Computed values

| Compound | System | Method | Remark | Result |
|---|---|---|---|---|
| a 4-atom Zn cluster on TiN(111), with a full layer of F in the places of the next N | lowest form found, unreacted with the surface | GGA-PBEsol | the same calculation in r2SCAN+rVV10 missed its lab check; an idealized termination | energy released per atom when isolated adatoms aggregate into the cluster (positive if exothermic) 0.38 eV; single-atom removal energy, referenced to an isolated adatom on the surface 0.96 eV; formation energy per atom with respect to bulk metal 1.18 eV; cluster binding energy per atom with respect to atoms in vacuum (> 0 if bound) 0.40 eV; energy to split into supported clusters of 2 and 2 atoms 1.27 eV |
| a 4-atom Zn cluster on bare rutile TiO2(110) | lowest form found, unreacted with the surface | r²SCAN+rVV10 | this method missed its lab check; depends on the slab's thickness; the flat form isn't level | energy released per atom when isolated adatoms aggregate into the cluster (positive if exothermic) 0.72 eV; single-atom removal energy, referenced to an isolated adatom on the surface 0.71 eV; formation energy per atom with respect to bulk metal 0.58 eV; cluster binding energy per atom with respect to atoms in vacuum (> 0 if bound) 1.11 eV; energy to split into supported clusters of 2 and 2 atoms 0.82 eV |
| Sb_2 cluster on the clean distorted cubic TaN(100) surface | most favorable adsorption geometry found, cluster unreacted with the surface | RPBE | the same calculation in r2SCAN+rVV10 missed its lab check; a soft, vacancy-free slab, unlike the real crystal | energy released per atom when isolated adatoms aggregate into the cluster (positive if exothermic) 0.37 eV; single-atom removal energy, referenced to an isolated adatom on the surface 0.74 eV |
| a 5-atom Sn cluster on bare Si(100), with buckled dimers (p(2×2)) | lowest form found, unreacted with the surface | rev-vdW-DF2 | the same calculation in r2SCAN+rVV10 missed its lab check; may include a change of the surface itself; the flat form isn't level | energy released per atom when isolated adatoms aggregate into the cluster (positive if exothermic) 0.40 eV; single-atom removal energy, referenced to an isolated adatom on the surface 0.92 eV |
| Pt_5 on single-layer MoSe₂ | most favorable adsorption geometry found, cluster unreacted with the surface | rev-vdW-DF2 | the same calculation in r2SCAN+rVV10 missed its lab check | energy released per atom when isolated adatoms aggregate into the cluster (positive if exothermic) 0.93 eV; single-atom removal energy, referenced to an isolated adatom on the surface 1.21 eV; formation energy per atom with respect to bulk metal 2.04 eV; energy to split into supported clusters of 3 and 2 atoms 2.63 eV |
| supported Fe_5 cluster on bare TiC(100) | most favorable adsorption geometry found, cluster unreacted with the surface | r²SCAN+rVV10 | this method missed its lab check | energy released per atom when isolated adatoms aggregate into the cluster (positive if exothermic) 0.79 eV; single-atom removal energy, referenced to an isolated adatom on the surface 0.76 eV; formation energy per atom with respect to bulk metal 1.05 eV; cluster binding energy per atom with respect to atoms in vacuum (> 0 if bound) 3.84 eV; energy to split into supported clusters of 3 and 2 atoms 1.64 eV |
| Re2 cluster on freestanding monolayer MoS₂ with one in 16 top S atoms missing | most favorable adsorption geometry found, cluster unreacted with the surface | r²SCAN+rVV10 | this method missed its lab check; each separated part has a vacancy of its own; rests on an intact structure that is metastable against reacting with the surface; the flat form isn't level | energy released per atom when isolated adatoms aggregate into the cluster (positive if exothermic) -0.14 eV; single-atom removal energy, referenced to an isolated adatom on the surface -0.28 eV |
| supported Mn_3 cluster on bare RuAl(110) | most favorable adsorption geometry found, cluster unreacted with the surface | GGA-PBEsol | the same calculation in r2SCAN+rVV10 missed its lab check | energy released per atom when isolated adatoms aggregate into the cluster (positive if exothermic) 0.08 eV; single-atom removal energy, referenced to an isolated adatom on the surface 0.12 eV; cluster binding energy per atom with respect to atoms in vacuum (> 0 if bound) 3.97 eV |
| 3-atom Mn cluster on α-SiO₂(101) (cristobalite) with a surface F density of 4.9 nm⁻² | most favorable adsorption geometry found, cluster unreacted with the surface | r²SCAN+rVV10 | this method missed its lab check | energy released per atom when isolated adatoms aggregate into the cluster (positive if exothermic) 0.86 eV; cluster binding energy per atom with respect to atoms in vacuum (> 0 if bound) 1.01 eV |
| supported Bi_4 cluster on bare ZrN(100) | most favorable adsorption geometry found, cluster unreacted with the surface | GGA-PBEsol | the same calculation in r2SCAN+rVV10 missed its lab check | energy released per atom when isolated adatoms aggregate into the cluster (positive if exothermic) 0.00 eV; cluster binding energy per atom with respect to atoms in vacuum (> 0 if bound) 3.08 eV; energy to split into supported clusters of 2 and 2 atoms 0.93 eV |
| supported In_2 cluster on bare InP(110) | most favorable adsorption geometry found, cluster unreacted with the surface | HSE06+D3(BJ)//r²SCAN+rVV10 | the same calculation in r2SCAN+rVV10 missed its lab check; the flat form isn't level | energy released per atom when isolated adatoms aggregate into the cluster (positive if exothermic) 0.13 eV; single-atom removal energy, referenced to an isolated adatom on the surface 0.25 eV; cluster binding energy per atom with respect to atoms in vacuum (> 0 if bound) 2.24 eV |
| Pd_5 on single-layer MoTe₂ | most favorable adsorption geometry found, cluster unreacted with the surface | GGA-PBEsol | the same calculation in r2SCAN+rVV10 missed its lab check | energy released per atom when isolated adatoms aggregate into the cluster (positive if exothermic) 0.19 eV; formation energy per atom with respect to bulk metal 1.30 eV; cluster binding energy per atom with respect to atoms in vacuum (> 0 if bound) 3.14 eV |
| a 2-atom Nb cluster on hydroxylated α-Al2O3(0001), with 15.3 bridging OH per nm² | lowest form found, unreacted with the surface | rev-vdW-DF2 | the same calculation in r2SCAN+rVV10 missed its lab check; may include a change of the surface itself; rests on an intact structure that is metastable against reacting with the surface | energy released per atom when isolated adatoms aggregate into the cluster (positive if exothermic) 1.98 eV; single-atom removal energy, referenced to an isolated adatom on the surface 3.96 eV; formation energy per atom with respect to bulk metal 3.89 eV |
| adsorbed Re cluster of size n = 4 on Ti(0001) | most favorable adsorption geometry found, cluster unreacted with the surface | RPBE | the same calculation in r2SCAN+rVV10 missed its lab check; the slab's magnetism may be an artefact | energy released per atom when isolated adatoms aggregate into the cluster (positive if exothermic) 0.31 eV; single-atom removal energy, referenced to an isolated adatom on the surface 0.64 eV; formation energy per atom with respect to bulk metal 0.85 eV; cluster binding energy per atom with respect to atoms in vacuum (> 0 if bound) 6.20 eV; energy to split into supported clusters of 2 and 2 atoms 0.88 eV |
| adsorbed molybdenum cluster of 3 atoms on graphene | most favorable adsorption geometry found, cluster unreacted with the surface | GGA-PBEsol | the same calculation in r2SCAN+rVV10 missed its lab check | energy released per atom when isolated adatoms aggregate into the cluster (positive if exothermic) 2.48 eV |
| adsorbed Pt cluster of size n = 6 on Rh(111) | most favorable adsorption geometry found, cluster unreacted with the surface | r²SCAN+rVV10 | this method missed its lab check; a larger cell may hold a lower, longer shape; the program warned about an electronic state; the slab's magnetism may be an artefact | energy released per atom when isolated adatoms aggregate into the cluster (positive if exothermic) 0.68 eV; single-atom removal energy, referenced to an isolated adatom on the surface 1.29 eV; formation energy per atom with respect to bulk metal 0.47 eV; cluster binding energy per atom with respect to atoms in vacuum (> 0 if bound) 5.64 eV; energy to split into supported clusters of 4 and 2 atoms 1.87 eV; energy to split into supported clusters of 3 and 3 atoms 1.42 eV |
| supported W_5 cluster on bare NiAl(110) | most favorable adsorption geometry found, cluster unreacted with the surface | r²SCAN+rVV10 | this method missed its lab check; rests on an intact structure that is metastable against reacting with the surface | energy released per atom when isolated adatoms aggregate into the cluster (positive if exothermic) 1.76 eV; single-atom removal energy, referenced to an isolated adatom on the surface 1.70 eV; formation energy per atom with respect to bulk metal 2.38 eV; cluster binding energy per atom with respect to atoms in vacuum (> 0 if bound) 5.97 eV; energy to split into supported clusters of 3 and 2 atoms 2.81 eV |
| adsorbed In3 cluster on the basal plane of monolayer 1T-PtSe₂ | most favorable adsorption geometry found, cluster unreacted with the surface | GGA-PBEsol | the same calculation in r2SCAN+rVV10 missed its lab check | energy released per atom when isolated adatoms aggregate into the cluster (positive if exothermic) 0.10 eV; single-atom removal energy, referenced to an isolated adatom on the surface 0.28 eV; cluster binding energy per atom with respect to atoms in vacuum (> 0 if bound) 2.00 eV |
| Nb_2 cluster on the clean W-terminated WC(0001) surface | most favorable adsorption geometry found, cluster unreacted with the surface | RPBE | the same calculation in r2SCAN+rVV10 missed its lab check | energy released per atom when isolated adatoms aggregate into the cluster (positive if exothermic) 0.26 eV; single-atom removal energy, referenced to an isolated adatom on the surface 0.53 eV; formation energy per atom with respect to bulk metal 0.77 eV; cluster binding energy per atom with respect to atoms in vacuum (> 0 if bound) 5.61 eV |
| Zn_2 cluster on uncovered β-Si₃N₄(0001) | most favorable adsorption geometry found, cluster unreacted with the surface | HSE06+D3(BJ)//r²SCAN+rVV10 | the same calculation in r2SCAN+rVV10 missed its lab check; the intact adatom is only metastable; the surface is metastable, as it has a lower form; the flat form isn't level | energy released per atom when isolated adatoms aggregate into the cluster (positive if exothermic) 0.02 eV; single-atom removal energy, referenced to an isolated adatom on the surface 0.03 eV |
| adsorbed Mg cluster of size n = 6 on Ru(0001) | most favorable adsorption geometry found, cluster unreacted with the surface | GGA-PBEsol | the same calculation in r2SCAN+rVV10 missed its lab check | energy released per atom when isolated adatoms aggregate into the cluster (positive if exothermic) -0.13 eV; single-atom removal energy, referenced to an isolated adatom on the surface -0.14 eV; formation energy per atom with respect to bulk metal -0.75 eV; cluster binding energy per atom with respect to atoms in vacuum (> 0 if bound) 2.47 eV; energy to split into supported clusters of 4 and 2 atoms -0.17 eV; energy to split into supported clusters of 3 and 3 atoms -0.18 eV |
| supported Mn_4 cluster on bare RuO₂(110) | most favorable adsorption geometry found, cluster unreacted with the surface | r²SCAN+rVV10 | this method missed its lab check; rests on an intact structure that is metastable against reacting with the surface; the slab's magnetism may be an artefact | energy released per atom when isolated adatoms aggregate into the cluster (positive if exothermic) -0.01 eV; single-atom removal energy, referenced to an isolated adatom on the surface 0.15 eV; cluster binding energy per atom with respect to atoms in vacuum (> 0 if bound) 3.90 eV |
| a 6-atom Re cluster on bare CoSi2(111), ending in a Si-Co-Si trilayer | lowest form found, unreacted with the surface | r²SCAN+rVV10 | this method missed its lab check; a much lower form counts as reacted only by a slightly stretched bond; rests on an intact structure that is metastable against reacting with the surface; the flat form isn't level | energy released per atom when isolated adatoms aggregate into the cluster (positive if exothermic) -0.89 eV; single-atom removal energy, referenced to an isolated adatom on the surface -1.04 eV; formation energy per atom with respect to bulk metal 1.37 eV; cluster binding energy per atom with respect to atoms in vacuum (> 0 if bound) 6.59 eV; energy to split into supported clusters of 4 and 2 atoms 1.55 eV; energy to split into supported clusters of 3 and 3 atoms 1.32 eV |
| adsorbed Pd cluster of size n = 3 on Pt(111) | most favorable adsorption geometry found, cluster unreacted with the surface | r²SCAN+rVV10 | this method missed its lab check; the program warned about an electronic state | energy released per atom when isolated adatoms aggregate into the cluster (positive if exothermic) 0.15 eV; single-atom removal energy, referenced to an isolated adatom on the surface 0.31 eV; cluster binding energy per atom with respect to atoms in vacuum (> 0 if bound) 3.93 eV |